DFT results

## tetragonal UCl₄F in I4/m
HSE06 results
calculated band gap: 3.6 eV

## Ba<sub>3</sub>Zn<sub>4</sub>Ga<sub>4</sub> in Immm
r2SCAN results
volume: 25 Å³ per atom